When the bound Cl–vacancy pair, with the vacancy on the Ti site, in Ti2CN [I4_1/amd] (Cl next to 5 Ti and 4 C and 5 N, host C displaced off the lattice sites, including the vacancy's formation, Cl taken from HCl with release of H2, removed Ti referred to the pure element) is calculated with RPBE on rescaled r²SCAN geometries (remark: not checked against measurements), the solution energy (without zero-point energy) is 7.16 eV and the solution energy (with zero-point energy from r2SCAN) is 7.18 eV.
We ran DD-RSH-CAM on Mn at the Bi position in rhombohedral bismuth(III) telluride (remark: this charge state isn't settled) and found that its distance from the Mn atom to its nearest neighbour, Te (charge -1) is 2.94 Å and its displacement of the Mn atom from the lattice site (charge -1) is 0.11 Å.
We ran DFT (r2SCAN) on Ti interstitial at the perfect screw (0°) dislocation in silicon (Si) [Fd-3m] (Burgers vector 1/2⟨110⟩, line along ⟨110⟩, core structure: glide set, reconstructed with a double period, one defect per 15.4 Å of line) (remark: not checked against measurements) and found that its transition level above the bulk valence band (+1/0, at the core) is 0.31 eV and its transition level above the bulk valence band (+1/0, in the bulk) is 0.69 eV.
When the reaction Sn(HCOO)2* + F* + HCOOH(g) → Sn(HCOO)3* + HF(g) at a top Sn atom (originally bonded to 5 O and 1 F) on fluorinated rutile SnO2(110) surface with F coverage of 9.3 nm⁻² (in-plane supercell area: 1.29 nm2) is calculated with RPBE//r²SCAN+rVV10 (remark: not checked against measurements; a state may be metastable; sensitive to the slab's thickness), the reaction energy of the ligand's uptake is 0.20 eV.